DFT results

crystal & symmetry & system & theory & remark & result \\
\hline
the gas-phase reaction GaMe3(py) → GaMe3 + pyridine & - & py: pyridine & a collision-limit estimate on ωB97M-V//PBE0-D3(BJ) & not checked against measurements & maximum possible log10 k∞ at 200 °C, k∞ in s⁻¹ 9.8; maximum possible log10 k∞ at 300 °C, k∞ in s⁻¹ 11.2; maximum possible log10 k∞ at 400 °C, k∞ in s⁻¹ 12.2 \\
the gas-phase dissociative ionization e⁻ + MoOCl(NMe2) → MoOCl⁺ + NMe2 + 2 e⁻ & - & - & B2GP-PLYP-D3(BJ)//ωB97X-D3(BJ) & not checked against measurements; a ground state's spin is unsure & thermodynamic threshold energy at 0 K 11.70 eV \\
gaseous ReO3 & - & name: rhenium trioxide & CCSD(T)//ωB97X-D3(BJ) & - & first vertical ionization energy 10.97 eV \\
the reaction CHCHC(CHC)CHC* + O* → CCHC(CHC)CHC* + OH* on Co(0001) & - & - & rev-vdW-DF2 & this method missed its lab check & activation energy relative to the separately adsorbed reactants 1.26 eV \\
gaseous InF(OH) & - & name: fluoro(hydroxo)indium & B2GP-PLYP-D3(BJ)//ωB97X-D3(BJ) & not checked against measurements & first vertical ionization energy 9.31 eV; adiabatic IP 8.35 eV; EA (vertical) 2.33 eV; adiabatic EA 2.83 eV; vertical detachment energy (VDE) of the anion 3.18 eV \\
alpha-GeTe & R3m & Ta on Ge's site & r2SCAN+rVV10 & this charge state isn't settled & tantalum Bader net charge at a total defect charge of -1 1.07 e \\
gas-phase dissociative ionization e⁻ + c-C4H2F6 → C4HF6⁺ (SMILES FC1(F)[CH]C(F)(F)C1(F)F) (rearranged) + H + 2 e⁻ & - & parent molecule: 1,1,2,2,3,3-hexafluorocyclobutane & PBE0-D3(BJ)//ωB97X-D3(BJ) & - & thermodynamic threshold energy at 0 K 12.67 eV \\
hafnia (HfO2) & Pca21 & substitutional Y on the Hf site & hybrid DFT (HSE06) & not checked against measurements & max. stable charge state q 1 e; lowest stable net charge -1 e \\